Relaxed structures from a DFT study of an O vacancy near the interface of Al2O3 on As-terminated GaAs(001)

They can include metastable forms and reference structures, such as a clean host or a free molecule. Learned potentials proposed many of the starting structures, and made any amorphous part.

A periodic cell (Al56As56Ga48H4O77, charge +2), relaxed in r2SCAN:
241
Lattice="11.3358 0 0 0 11.3358 0 -0.0883 -0.3394 31.3893" pbc="T T T"
As 9.619 3.482 0.04
As 1.111 6.544 0.244
As 3.629 3.53 0.263
As 7.546 7.346 0.299
As 0.864 0.417 0.375
H 0.047 5.49 0.497
As 10.332 10.03 0.56
As 4.846 10.17 0.734
As 6.559 0.6 0.913
Ga 8.579 5.315 1.406
Ga 11.155 2.55 1.639
Ga 2.7 5.292 1.682
Ga 5.379 2.692 1.761
Ga 0.042 8.086 1.813
Ga 5.894 8.204 1.882
Ga 2.751 11.04 1.897
Ga 8.572 10.959 2.082
As 7.068 4.002 3.003
As 4.23 6.763 3.046
As 9.842 6.705 3.128
As 1.313 3.883 3.156
As 4.119 1.189 3.291
As 9.929 1.186 3.298
As 1.434 9.508 3.259
As 7.138 9.563 3.457
Ga 5.643 5.358 4.505
Ga 8.406 2.604 4.587
Ga 11.269 5.323 4.575
Ga 2.866 8.099 4.627
Ga -0.005 11 4.647
Ga 2.706 2.573 4.693
Ga 8.543 8.073 4.729
Ga 5.6 11.065 4.676
As 7.041 1.155 6.039
As 4.216 3.985 6.011
As 9.845 3.96 6.045
As 1.387 6.718 6.016
As 1.362 1.091 6.094
As 7.018 6.716 6.058
As 4.205 9.593 6.052
As 9.924 9.583 6.072
Ga 5.611 2.56 7.447
Ga 8.465 11.031 7.446
Ga 11.255 2.518 7.467
Ga 8.443 5.343 7.493
Ga 2.8 5.355 7.474
Ga 0.007 8.162 7.457
Ga 5.634 8.19 7.462
Ga 2.795 11.011 7.492
As 4.22 1.126 8.878
As 9.855 1.107 8.903
As 1.361 3.931 8.881
As 7.023 3.938 8.906
As 4.205 6.793 8.894
As 9.882 6.783 8.874
As 1.38 9.581 8.899
As 7.046 9.617 8.879
Ga 2.787 2.523 10.302
Ga 8.438 2.53 10.323
Ga 5.629 5.386 10.302
Ga 11.276 5.356 10.294
Ga 2.792 8.192 10.332
Ga 8.467 8.198 10.295
Ga 11.274 10.989 10.29
Ga 5.643 11.058 10.299
As 1.358 1.074 11.686
As 4.208 3.98 11.711
As 9.819 3.996 11.736
As 1.361 6.753 11.737
As 7.062 6.782 11.741
As 4.207 9.654 11.716
As 7.06 1.11 11.77
As 9.845 9.607 11.752
Ga 11.229 2.491 13.021
Ga 5.658 2.607 13.114
Ga 11.234 8.134 13.127
Ga 5.658 8.257 13.083
Ga 2.782 5.35 13.165
Ga 2.782 11.047 13.155
Ga 8.476 11.039 13.225
Ga 8.429 5.392 13.258
As 4.21 1.233 14.502
As 1.341 3.805 14.453
As 4.263 6.855 14.521
As 1.319 9.555 14.515
As 9.925 1.164 14.583
As 7.013 9.592 14.622
As 7.013 3.939 14.694
As 9.887 6.796 14.712
Ga 5.632 -0.155 15.885
Ga 11.228 5.087 15.909
Ga 2.78 8.205 15.921
Ga 2.796 2.567 16.02
Ga 5.463 5.338 16.02
Ga 0.04 11.03 15.974
Ga 8.493 2.508 16.117
Ga 8.526 8.336 16.148
As 1.901 6.094 17.049
As 3.679 10.216 17.152
As 9.428 10.354 17.2
As 1.845 0.638 17.456
As 6.955 1.088 17.543
As 10.132 3.655 17.545
As 3.695 4.393 17.482
As 7.09 6.722 17.489
H 5.821 2.146 17.728
H 1.358 6.271 18.465
Al 8.785 5.338 18.61
Al 9.788 10.014 19.499
Al 4.263 10.249 19.457
Al 6.353 7.372 19.649
O 9.82 6.251 19.815
O 11.115 8.965 19.888
O 5.046 8.719 20.02
O 8.062 9.91 20.036
O 5.299 0.262 20.098
O 8.278 4.377 20.147
Al 7.186 0.105 20.198
Al 1.718 0.738 20.234
O 2.878 2.111 20.244
O 2.303 7.46 20.21
O 2.56 10.385 20.168
Al 1.416 9.017 20.328
O 8.248 1.557 20.421
O 0.389 1.961 20.435
O 5.561 3.266 20.389
O 5.132 6.218 20.403
Al 4.558 1.817 20.573
O 0.397 4.611 20.597
Al 7.32 3.073 20.744
Al 3.992 7.498 20.726
Al 1.567 5.9 20.758
Al 10.045 1.582 20.881
O 2.874 4.706 20.858
Al 9.965 4.678 20.909
O 7.544 7.567 20.928
Al 1.604 3.293 20.958
O 10.332 -0.179 21.103
Al 4.637 4.677 21.118
Al 9.255 7.181 21.186
Al 7.704 9.186 21.794
O 9.801 3.082 21.908
O 9.476 8.734 22.087
O 1.105 9.041 22.093
O 7.236 10.907 22.086
O 1.808 0.705 22.19
O 4.494 1.679 22.336
O 9.63 5.821 22.282
Al 10.86 9.858 22.252
O 3.767 7.688 22.443
O 7.097 2.858 22.525
O 1.276 6.364 22.477
O 4.913 4.49 22.83
O 1.456 3.441 22.889
O 4.113 10.238 22.918
Al 3.421 0.415 22.974
Al 2.075 7.868 23.001
O 6.643 8.56 23.209
Al 8.687 2.937 23.288
Al 4.898 8.81 23.295
Al 5.538 2.611 23.425
Al 1.351 1.792 23.574
Al 7.537 0.117 23.723
Al 1.303 5.062 23.707
O 8.874 1.305 23.846
Al 9.498 5.793 24.034
O 11.129 10.384 23.982
O 6.139 0.945 24.394
O 8.522 4.288 24.389
O 8.733 7.322 24.426
O 2.768 1.141 24.455
O 2.778 5.62 24.54
O -0.016 1.684 24.645
Al 4.615 5.021 24.565
O 2.016 8.482 24.622
O 8.662 10.343 24.629
O 11.115 5.334 24.678
Al 10.031 0.311 24.791
Al 6.683 7.615 24.833
O 4.991 3.289 24.929
O 4.877 8.194 24.94
O 6.31 5.866 24.978
Al 0.741 9.556 25.264
Al 9.068 8.779 25.369
Al 7.488 4.779 25.815
Al 3.444 9.017 25.801
O 4.267 10.591 25.919
Al 5.652 0.352 26.016
Al 2.887 0.561 26.152
O 10.725 8.785 26.203
O 7.525 8.45 26.262
O 1.884 10.382 26.256
O 4.166 5.018 26.439
Al 2.76 6.027 26.359
Al 0.021 1.959 26.46
Al 10.856 5.096 26.541
O 8.971 5.582 26.529
O 10.298 0.479 26.565
Al 4.738 3.363 26.717
O 4.482 1.502 26.827
O 1.756 1.88 26.808
O 7.032 0.04 26.946
O 10.6 3.433 26.929
O 1.189 5.569 26.943
O 3.153 7.687 26.943
O 6.551 3.779 26.969
Al 7.692 8.384 27.996
Al 11.13 8.685 28.07
Al 8.826 5.637 28.324
Al 10.344 0.286 28.36
O 3.75 3.145 28.412
O 10.561 5.525 28.535
O 7.427 6.713 28.476
Al 1.798 2.385 28.567
O 1.046 7.61 28.635
O 9.409 8.609 28.558
O 0.232 10.326 28.643
Al 6.956 0.111 28.673
O 11.233 1.763 28.671
Al 2.974 7.701 28.748
Al 4.459 1.376 28.758
Al 6.826 3.549 28.754
O 8.502 4.006 28.838
Al 1.065 5.738 28.894
O 5.149 -0.265 28.966
O 6.242 1.91 28.999
O 2.68 0.877 29.06
Al 10.543 3.511 29.081
O 1.055 3.895 29.128
O 2.929 5.89 29.052
O 8.811 -0.016 29.157
O 7.106 9.515 29.226
O 4.853 7.778 29.267
O 5.677 4.845 29.387
O 2.951 9.419 29.356
Al 3.919 4.486 29.641
Al 1.769 10.739 29.584
Al 6.115 6.559 29.744
Al 4.766 9.532 29.74
Al 8.792 9.671 29.987
H 6.849 0.42 30.842

A periodic cell (Al56As56Ga48H4O77, charge +2), relaxed in r2SCAN:
241
Lattice="11.3358 0 0 0 11.3358 0 -0.0883 -0.3394 31.3893" pbc="T T T"
As 10.125 4.008 0.209
As 3.598 3.536 0.277
As 1.149 6.558 0.293
As 7.504 7.335 0.337
As 0.854 0.401 0.388
H 11.291 5.259 0.394
As 10.306 10.023 0.571
As 4.826 10.155 0.739
As 6.532 0.579 0.932
Ga 8.487 5.409 1.563
Ga 11.267 2.475 1.721
Ga 2.699 5.283 1.712
Ga 5.334 2.669 1.756
Ga 0.03 8.065 1.82
Ga 5.86 8.2 1.902
Ga 2.742 11.022 1.905
Ga 8.548 10.928 2.091
As 7.04 3.956 3.019
As 4.216 6.754 3.073
As 1.345 3.869 3.22
As 9.847 6.721 3.196
As 4.111 1.167 3.307
As 9.897 1.175 3.297
As 1.429 9.487 3.265
As 7.123 9.543 3.476
Ga 5.635 5.348 4.519
Ga 8.401 2.594 4.61
Ga 11.266 5.299 4.611
Ga 2.854 8.083 4.646
Ga -0.004 10.987 4.639
Ga 2.731 2.547 4.734
Ga 5.595 11.049 4.687
Ga 8.535 8.083 4.77
As 7.043 1.13 6.044
As 4.236 3.965 6.024
As 1.389 6.696 6.026
As 1.362 1.064 6.094
As 9.843 3.934 6.058
As 7.02 6.691 6.063
As 4.203 9.572 6.055
As 9.936 9.579 6.08
Ga 8.474 11.011 7.45
Ga 5.623 2.536 7.46
Ga 11.26 2.487 7.471
Ga 2.807 5.33 7.479
Ga 8.442 5.318 7.503
Ga 0.011 8.14 7.464
Ga 5.632 8.164 7.463
Ga 2.794 10.984 7.496
As 4.227 1.096 8.864
As 9.87 1.074 8.894
As 1.374 3.896 8.866
As 7.033 3.907 8.904
As 9.889 6.748 8.866
As 4.212 6.763 8.883
As 1.39 9.55 8.894
As 7.06 9.584 8.857
Ga 2.8 2.496 10.295
Ga 8.452 2.487 10.311
Ga 11.288 5.313 10.287
Ga 5.633 5.356 10.297
Ga 2.804 8.161 10.326
Ga 8.473 8.159 10.283
Ga 5.661 11.025 10.277
Ga 11.289 10.96 10.287
As 1.387 1.036 11.664
As 7.073 1.073 11.74
As 4.219 3.947 11.691
As 9.836 3.932 11.712
As 1.378 6.708 11.706
As 7.075 6.742 11.715
As 4.243 9.614 11.676
As 9.859 9.564 11.718
Ga 11.259 2.441 13.015
Ga 5.68 2.573 13.093
Ga 11.25 8.095 13.096
Ga 5.673 8.213 13.068
Ga 2.844 11.017 13.117
Ga 2.795 5.319 13.154
Ga 8.433 5.324 13.219
Ga 8.482 10.978 13.192
As 1.349 3.781 14.422
As 1.392 9.503 14.415
As 9.921 1.088 14.54
As 4.245 1.209 14.465
As 4.279 6.82 14.488
As 9.892 6.723 14.627
As 7.01 9.569 14.594
As 7.022 3.899 14.668
Ga 11.217 5.051 15.89
Ga 2.82 8.195 15.904
Ga 0.147 11.012 15.855
Ga 5.64 11.159 15.891
Ga 2.789 2.518 15.978
Ga 5.47 5.316 16.014
Ga 8.529 2.458 16.07
Ga 8.467 8.185 16.061
As 1.901 6.089 16.993
As 9.857 9.826 17.125
As 3.694 10.217 17.139
As 1.852 0.633 17.381
As 3.678 4.367 17.431
As 7.081 0.993 17.506
As 10.133 3.599 17.486
As 7.04 6.681 17.491
H 6.029 2.089 17.747
H 1.408 6.326 18.406
Al 8.725 5.235 18.575
Al 10.111 10.005 19.471
Al 4.26 10.267 19.484
O 9.773 6.145 19.672
Al 6.393 7.399 19.709
O 10.892 8.441 20.024
O 5.069 8.734 20.002
O 5.332 0.292 20.076
O 8.206 4.354 20.131
O 8.424 10.143 20.107
O 2.742 1.987 20.236
O 2.231 7.502 20.228
O 2.588 10.314 20.178
Al 7.271 0.118 20.303
Al 1.484 0.566 20.357
O 5.489 3.253 20.404
O 5.131 6.261 20.442
Al 1.213 9.09 20.372
O 8.245 1.6 20.543
Al 4.455 1.798 20.563
O 0.27 1.945 20.58
O 0.365 4.624 20.603
Al 3.944 7.555 20.696
Al 7.259 3.082 20.795
O 2.849 4.686 20.802
Al 1.552 5.91 20.771
O 7.741 7.751 20.778
Al 1.546 3.259 20.921
Al 9.902 4.758 20.904
Al 9.586 7.441 20.904
Al 4.601 4.699 21.122
Al 9.993 1.619 21.243
Al 7.854 9.22 21.869
O 9.708 3.244 22.033
O 7.205 10.905 22.119
O 9.733 6.054 22.15
O 9.573 8.866 22.204
O 1.057 9.096 22.158
O 1.783 0.624 22.252
O 4.41 1.695 22.334
O 3.76 7.722 22.432
O 10.176 0.358 22.461
O 1.32 6.383 22.491
Al 10.889 10.054 22.481
O 7.019 2.91 22.575
O 4.854 4.521 22.841
O 1.479 3.439 22.87
Al 3.406 0.389 23.003
Al 2.067 7.928 23.004
O 4.147 10.24 22.962
O 6.678 8.509 23.172
Al 4.937 8.801 23.271
Al 5.458 2.612 23.428
Al 8.586 3.05 23.387
Al 1.34 1.789 23.543
Al 7.512 0.214 23.748
Al 1.316 5.059 23.672
Al 9.53 5.932 23.87
O 8.653 1.532 24.202
O 11.188 10.309 24.243
O 6.022 0.939 24.362
O 8.505 4.495 24.352
O 2.733 1.122 24.486
O 8.748 7.372 24.476
Al 10.039 0.399 24.57
O -0.032 1.784 24.601
Al 4.605 5.051 24.573
O 11.1 5.367 24.62
O 2.764 5.598 24.569
O 8.652 10.406 24.578
O 2.056 8.473 24.672
Al 6.736 7.652 24.824
O 4.973 3.319 24.943
O 4.923 8.223 24.942
O 6.285 5.918 25.016
Al 9.111 8.872 25.356
Al 0.784 9.492 25.434
Al 7.503 4.874 25.814
Al 3.492 8.995 25.809
O 4.256 10.591 25.948
Al 5.619 0.362 25.991
Al 2.86 0.534 26.17
O 7.566 8.499 26.282
O 10.725 8.726 26.317
Al -0.002 1.98 26.372
Al 10.824 5.127 26.432
Al 2.733 6.033 26.352
O 1.918 10.335 26.414
O 10.299 0.527 26.517
O 4.141 5.028 26.483
O 8.989 5.586 26.614
Al 4.736 3.381 26.715
O 4.466 1.514 26.836
O 1.709 1.853 26.829
O 6.996 0.057 26.93
O 1.13 5.623 26.942
O 10.64 3.471 26.951
O 6.571 3.828 26.966
O 3.163 7.674 26.971
Al 7.711 8.378 28.007
Al 11.11 8.676 28.129
Al 10.324 0.32 28.287
O 3.752 3.14 28.43
Al 8.834 5.62 28.389
O 7.436 6.709 28.522
Al 6.94 0.122 28.644
Al 1.757 2.364 28.566
O 9.402 8.599 28.641
Al 4.45 1.385 28.74
Al 6.83 3.551 28.727
O 10.551 5.503 28.67
O 1.038 7.61 28.699
O 0.189 10.342 28.676
O 11.178 1.785 28.756
Al 2.964 7.698 28.766
Al 10.563 3.545 28.941
O 8.525 3.961 28.912
Al 1.052 5.734 28.865
O 5.142 -0.25 28.992
O 6.245 1.919 29.004
O 8.797 0.021 29.138
O 2.665 0.885 29.084
O 1.07 3.898 29.114
O 2.908 5.889 29.086
O 7.104 9.523 29.234
O 4.848 7.776 29.296
O 5.676 4.835 29.407
O 2.945 9.421 29.38
Al 1.755 10.739 29.55
Al 3.909 4.481 29.633
Al 4.763 9.536 29.734
Al 6.102 6.55 29.752
Al 8.793 9.727 29.967
H 6.82 0.399 30.863

A periodic cell (Al56As56Ga48H4O77, charge +2), relaxed in r2SCAN:
241
Lattice="11.3358 0 0 0 11.3358 0 -0.0883 -0.3394 31.3893" pbc="T T T"
As 9.635 3.458 0.055
As 3.632 3.504 0.29
As 1.126 6.52 0.276
As 7.564 7.317 0.319
As 0.881 0.402 0.388
H 0.061 5.465 0.528
As 10.346 10.017 0.575
As 4.866 10.153 0.75
As 6.577 0.583 0.926
Ga 8.598 5.285 1.395
Ga 11.174 2.522 1.63
Ga 2.712 5.271 1.695
Ga 5.393 2.67 1.759
Ga 0.053 8.066 1.816
Ga 5.911 8.181 1.88
Ga 2.766 11.021 1.889
Ga 8.588 10.94 2.084
As 7.082 3.981 2.992
As 4.247 6.742 3.041
As 9.851 6.682 3.121
As 1.324 3.855 3.156
As 4.131 1.168 3.285
As 9.947 1.165 3.295
As 1.451 9.488 3.251
As 7.153 9.541 3.455
Ga 5.658 5.333 4.481
Ga 11.278 5.3 4.549
Ga 8.418 2.584 4.555
Ga 2.881 8.076 4.602
Ga 0.01 10.974 4.623
Ga 5.61 11.042 4.649
Ga 2.719 2.549 4.674
Ga 8.558 8.045 4.707
As 7.054 1.134 6.001
As 9.856 3.936 6.015
As 4.232 3.961 5.985
As 1.401 6.693 5.983
As 7.031 6.689 6.033
As 4.218 9.569 6.024
As 9.943 9.551 6.047
As 1.376 1.064 6.068
Ga 5.629 2.534 7.4
Ga 11.267 2.493 7.417
Ga 2.812 5.332 7.425
Ga 0.028 8.128 7.417
Ga 5.649 8.165 7.416
Ga 2.807 10.984 7.45
Ga 8.475 11.008 7.381
Ga 8.456 5.314 7.451
As 4.238 1.098 8.827
As 9.863 1.076 8.839
As 1.374 3.906 8.827
As 9.903 6.744 8.83
As 4.214 6.772 8.841
As 7.063 9.601 8.819
As 7.038 3.907 8.863
As 1.397 9.552 8.858
Ga 2.807 2.503 10.223
Ga 11.29 5.309 10.245
Ga 5.636 5.363 10.227
Ga 8.494 8.185 10.206
Ga 5.655 11.027 10.234
Ga 11.273 10.962 10.213
Ga 8.456 2.49 10.253
Ga 2.814 8.166 10.278
As 1.374 1.04 11.585
As 4.216 3.96 11.637
As 7.08 6.782 11.627
As 7.076 1.073 11.703
As 9.845 3.919 11.685
As 1.373 6.727 11.669
As 4.237 9.621 11.668
As 9.867 9.571 11.688
Ga 11.282 2.417 12.969
Ga 5.678 2.584 13.01
Ga 5.693 8.21 13.019
Ga 2.767 11.014 13.044
Ga 2.792 5.333 13.083
Ga 8.442 5.388 13.093
Ga 11.269 8.114 13.063
Ga 8.472 10.979 13.137
As 4.154 1.241 14.354
As 1.329 3.818 14.376
As 4.278 6.834 14.436
As 9.945 1.05 14.508
As 6.988 4.021 14.524
As 1.354 9.537 14.463
As 9.886 6.742 14.575
As 7.037 9.548 14.597
Ga 5.458 11.095 15.693
Ga 8.646 2.717 15.753
Ga 2.82 2.619 15.898
Ga 11.231 5.109 15.853
Ga 2.819 8.172 15.859
Ga 5.458 5.365 15.979
Ga -0.021 10.895 15.958
Ga 8.531 8.149 16.082
As 7.117 1.151 16.901
As 1.919 6.106 16.986
As 1.861 0.675 17.256
As 3.703 10.193 17.257
As 10.117 3.63 17.407
As 3.691 4.387 17.418
As 6.984 6.699 17.483
As 10.177 9.362 17.552
Al 8.261 10.633 17.907
H 6.408 1.813 18.069
H 1.477 6.398 18.398
Al 8.602 5.166 18.523
Al 5.256 10.203 19.156
O 7.11 10.291 19.223
Al 1.33 0.836 19.69
O 9.509 6.111 19.657
Al 6.469 7.32 19.797
O 8.126 4.193 20.023
O 5.197 8.675 20.042
O 5.321 0.369 20.198
O 2.448 7.593 20.197
O 0.926 10.546 20.197
O 0.162 2.019 20.337
O 2.636 1.995 20.256
O 5.373 3.224 20.429
O 0.067 7.472 20.389
O 8.134 1.469 20.469
O 5.185 6.209 20.514
Al 1.137 8.833 20.46
Al 7.092 0.064 20.625
Al 4.33 1.788 20.638
O 0.248 4.657 20.624
Al 1.293 6.131 20.735
Al 7.152 3.003 20.77
O 2.725 4.762 20.789
Al 4.055 7.56 20.781
O 7.764 7.815 20.84
Al 1.461 3.364 20.948
Al 9.784 4.734 20.873
Al 9.679 7.388 20.932
Al 9.949 1.642 21.127
Al 4.476 4.696 21.149
O 9.614 3.193 21.961
O 9.717 8.837 21.997
O 10.274 0.333 22.162
O 9.617 5.95 22.166
Al 8.007 8.931 22.232
O 1.317 9.127 22.21
O 7.401 10.677 22.179
O 4.311 1.675 22.392
Al 0.322 10.618 22.379
O 1.669 0.556 22.5
O 1.349 6.389 22.545
O 3.856 7.673 22.525
O 6.988 2.798 22.55
O 1.438 3.429 22.883
O 4.797 4.445 22.862
O 4.193 10.247 22.94
Al 3.362 0.352 23.115
Al 2.148 7.87 23.085
O 6.676 8.446 23.346
Al 5.42 2.597 23.431
Al 8.568 2.975 23.371
Al 4.936 8.806 23.384
Al 1.36 1.847 23.71
Al 1.31 5.065 23.696
Al 7.594 0.107 23.823
Al 9.524 5.854 23.895
O 8.739 1.427 24.129
O 0.029 10.486 24.206
O 6.079 0.845 24.35
O 8.478 4.401 24.364
O 8.796 7.347 24.438
O 2.797 1.181 24.587
Al 4.588 4.996 24.614
O 11.093 5.317 24.648
O 2.765 5.578 24.605
O 8.758 10.319 24.61
Al 10.105 0.363 24.724
O -0.04 1.826 24.719
O 2.091 8.479 24.726
O 5.02 3.271 24.974
Al 6.662 7.603 24.972
O 6.278 5.866 25.057
O 4.907 8.224 25.051
Al 9.147 8.775 25.397
Al 0.813 9.534 25.418
Al 7.505 4.806 25.847
Al 3.465 9.002 25.912
Al 5.642 0.342 26.012
O 4.269 10.588 25.956
Al 2.889 0.542 26.258
O 7.595 8.444 26.312
O 10.764 8.744 26.293
Al 2.739 5.999 26.408
Al -0.001 1.974 26.523
O 4.143 4.978 26.494
Al 10.828 5.096 26.49
O 1.954 10.318 26.459
O 10.312 0.48 26.574
O 8.983 5.582 26.597
Al 4.756 3.344 26.758
O 7.029 0.028 26.934
O 4.502 1.49 26.874
O 1.741 1.865 26.874
O 10.599 3.461 27.018
O 6.569 3.782 27
O 1.139 5.585 26.973
O 3.175 7.639 27.018
Al 7.726 8.358 28.044
Al 11.139 8.656 28.136
Al 10.346 0.273 28.352
Al 8.84 5.62 28.386
O 3.765 3.116 28.46
O 7.428 6.692 28.513
Al 1.793 2.361 28.618
O 9.423 8.579 28.633
Al 6.966 0.098 28.661
O 11.224 1.75 28.711
O 10.554 5.512 28.67
O 1.057 7.592 28.709
O 0.219 10.308 28.697
Al 4.476 1.36 28.789
Al 6.835 3.533 28.777
Al 2.977 7.668 28.809
O 8.503 3.989 28.891
Al 1.05 5.717 28.923
O 5.165 -0.283 28.988
O 6.261 1.89 29.023
O 2.694 0.854 29.094
Al 10.548 3.522 29.078
O 2.922 5.858 29.095
O 8.811 -0.026 29.159
O 1.068 3.877 29.169
O 4.858 7.75 29.323
O 7.115 9.499 29.253
O 5.68 4.821 29.428
O 2.967 9.396 29.401
Al 1.779 10.713 29.587
Al 3.92 4.462 29.666
Al 6.121 6.531 29.774
Al 4.787 9.511 29.758
Al 8.803 9.681 30.006
H 6.859 0.411 30.859

A periodic cell (Al56As56Ga48H4O77, charge +2), relaxed in r2SCAN:
241
Lattice="11.3358 0 0 0 11.3358 0 -0.0883 -0.3394 31.3893" pbc="T T T"
As 9.628 3.47 0.062
As 3.625 3.509 0.289
As 1.125 6.53 0.275
As 7.561 7.348 0.3
As 0.872 0.409 0.392
H 0.061 5.475 0.531
As 10.347 10.017 0.585
As 4.858 10.16 0.741
As 6.572 0.586 0.925
Ga 8.606 5.311 1.396
Ga 11.175 2.538 1.636
Ga 2.713 5.282 1.693
Ga 5.393 2.678 1.755
Ga 0.058 8.077 1.82
Ga 5.909 8.201 1.878
Ga 2.766 11.033 1.889
Ga 8.589 10.949 2.086
As 7.082 3.999 2.98
As 4.25 6.754 3.033
As 9.855 6.697 3.12
As 1.327 3.869 3.154
As 1.456 9.499 3.249
As 4.132 1.18 3.281
As 9.946 1.178 3.291
As 7.154 9.554 3.453
Ga 8.419 2.602 4.548
Ga 5.66 5.346 4.475
Ga 11.281 5.314 4.548
Ga 2.887 8.09 4.598
Ga 0.013 10.987 4.619
Ga 5.612 11.057 4.646
Ga 2.723 2.563 4.671
Ga 8.56 8.059 4.707
As 7.058 1.149 5.993
As 4.236 3.976 5.978
As 9.858 3.95 6.008
As 1.406 6.708 5.976
As 7.033 6.702 6.025
As 4.222 9.584 6.017
As 9.949 9.566 6.04
As 1.379 1.078 6.06
Ga 11.271 2.508 7.409
Ga 5.634 2.55 7.394
Ga 2.817 5.348 7.42
Ga 8.46 5.33 7.445
Ga 0.035 8.144 7.413
Ga 5.652 8.181 7.408
Ga 2.812 11.001 7.442
Ga 8.482 11.023 7.375
As 4.242 1.115 8.816
As 9.871 1.092 8.829
As 1.378 3.921 8.815
As 4.222 6.788 8.831
As 9.906 6.76 8.819
As 1.407 9.569 8.849
As 7.067 9.615 8.806
As 7.044 3.923 8.854
Ga 2.812 2.523 10.214
Ga 8.464 2.506 10.243
Ga 11.294 5.325 10.232
Ga 5.642 5.38 10.22
Ga 8.491 8.196 10.197
Ga 5.664 11.047 10.221
Ga 11.285 10.979 10.204
Ga 2.827 8.186 10.271
As 1.386 1.06 11.575
As 4.221 3.981 11.625
As 1.379 6.744 11.646
As 7.088 6.787 11.626
As 7.08 1.095 11.688
As 9.851 3.937 11.672
As 4.261 9.637 11.657
As 9.865 9.591 11.662
Ga 11.289 2.438 12.954
Ga 5.687 2.611 12.999
Ga 11.262 8.128 13.026
Ga 5.714 8.226 13.02
Ga 2.796 11.038 13.026
Ga 2.799 5.36 13.069
Ga 8.444 5.386 13.1
Ga 8.476 10.997 13.116
As 4.196 1.254 14.349
As 1.339 3.841 14.355
As 4.274 6.864 14.425
As 1.351 9.559 14.392
As 9.929 1.088 14.482
As 6.987 4.025 14.544
As 9.902 6.748 14.556
As 7.077 9.56 14.591
Ga 5.535 11.128 15.696
Ga 8.618 2.697 15.798
Ga 11.238 5.117 15.84
Ga 2.799 8.222 15.823
Ga 2.847 2.658 15.861
Ga -0.028 10.92 15.868
Ga 5.464 5.407 15.975
Ga 8.574 8.148 16.082
As 7.184 1.071 16.981
As 1.912 6.142 16.959
As 1.867 0.679 17.143
As 3.706 10.23 17.121
As 10.105 3.668 17.408
As 3.688 4.424 17.406
As 6.995 6.745 17.486
As 10.306 9.383 17.501
Al 8.335 10.539 18.02
H 6.422 1.748 18.103
H 1.443 6.416 18.367
Al 8.598 5.203 18.546
O 7.372 10.092 19.359
Al 4.131 10.229 19.508
Al 1.564 0.831 19.593
O 9.558 6.103 19.683
Al 6.423 7.559 19.725
O 8.159 4.167 20.023
O 2.265 10.413 19.959
O 4.99 8.761 20.092
O 5.157 0.274 20.174
O 2.477 7.486 20.208
O 0.262 1.888 20.269
O 2.71 2.046 20.255
O 8.048 1.393 20.435
O 5.414 3.214 20.428
O 0.097 7.566 20.375
Al 1.323 8.838 20.375
Al 6.982 -0.068 20.532
O 5.239 6.235 20.505
O 0.275 4.623 20.608
Al 4.378 1.8 20.666
Al 7.188 2.956 20.75
Al 1.279 6.125 20.731
O 2.755 4.761 20.835
Al 4.059 7.47 20.846
O 7.737 7.781 20.838
Al 9.803 4.687 20.854
Al 9.959 1.534 20.96
Al 1.5 3.347 20.95
Al 9.696 7.368 20.97
Al 4.53 4.702 21.132
O 10.293 0.07 21.756
O 9.659 3.07 21.879
O 1.258 9.2 22.122
O 9.645 5.876 22.176
O 9.664 8.717 22.152
Al 7.947 8.907 22.197
O 7.326 10.645 22.164
O 4.306 1.66 22.416
O 7.007 2.777 22.541
O 1.296 6.414 22.547
O 1.569 0.532 22.558
O 3.795 7.672 22.563
Al 0.221 10.575 22.552
O 1.402 3.417 22.901
O 4.823 4.438 22.854
O 4.117 10.239 22.965
Al 3.305 0.361 23.122
Al 2.077 7.917 23.054
Al 8.61 2.922 23.309
O 6.633 8.423 23.344
Al 5.443 2.584 23.434
Al 4.899 8.807 23.399
Al 1.289 5.073 23.694
Al 7.57 0.068 23.775
Al 1.303 1.854 23.766
Al 9.505 5.818 23.903
O 8.794 1.342 24.01
O 8.492 4.328 24.348
O 11.252 10.484 24.297
O 6.101 0.85 24.366
O 8.735 7.282 24.479
O 2.76 1.188 24.602
Al 4.575 4.98 24.601
O 2.749 5.56 24.6
O 11.081 5.307 24.663
O 2.026 8.518 24.696
O 8.694 10.309 24.678
O 11.252 1.781 24.802
Al 10.006 0.344 24.909
O 4.998 3.254 24.969
O 6.266 5.829 25.043
Al 6.643 7.568 24.964
O 4.876 8.209 25.059
Al 9.099 8.734 25.404
Al 0.767 9.521 25.479
Al 7.498 4.764 25.824
Al 3.44 9.004 25.904
Al 5.643 0.336 26.023
O 4.255 10.588 25.953
Al 2.88 0.545 26.271
O 7.548 8.425 26.32
O 10.718 8.724 26.324
Al 2.725 5.982 26.405
O 4.133 4.97 26.491
Al 10.814 5.082 26.505
O 1.935 10.322 26.468
Al -0.018 1.954 26.617
O 8.962 5.542 26.588
O 10.248 0.479 26.685
Al 4.744 3.336 26.753
O 4.491 1.484 26.881
O 1.731 1.855 26.909
O 7.023 0.035 26.963
O 6.558 3.759 26.995
O 1.129 5.569 26.978
O 3.129 7.639 26.999
O 10.581 3.452 27.055
Al 7.689 8.35 28.048
Al 11.095 8.643 28.179
Al 8.817 5.607 28.374
Al 10.316 0.259 28.464
O 3.742 3.114 28.465
O 7.408 6.678 28.504
Al 6.946 0.096 28.689
O 11.213 1.744 28.741
Al 1.808 2.37 28.651
O 10.535 5.521 28.658
O 1.037 7.589 28.714
O 9.378 8.572 28.662
O 0.204 10.293 28.726
Al 4.464 1.359 28.802
Al 6.819 3.529 28.778
Al 2.959 7.667 28.799
O 8.485 3.984 28.901
Al 1.036 5.716 28.925
O 5.147 -0.283 28.991
O 6.242 1.891 29.039
O 2.689 0.85 29.118
Al 10.534 3.527 29.098
O 2.908 5.856 29.083
O 8.769 -0.06 29.233
O 1.052 3.88 29.183
O 4.841 7.735 29.307
O 7.054 9.474 29.263
O 5.665 4.816 29.425
O 2.965 9.389 29.395
Al 1.778 10.703 29.603
Al 3.906 4.466 29.668
Al 4.798 9.498 29.748
Al 6.107 6.525 29.767
Al 8.732 9.623 30.069
H 6.847 0.424 30.859
